one additional Br atom incorporated in an amorphous WN matrix, arithmetic mean over the sampled cells, lowest-energy position by r2SCAN (remark: a most stable site has a host atom moved to another place, and a lower one may have been missed; a learned potential made the glass) → d$_{NN}$ of Br 2.57 Å, bromine coordination number 8.7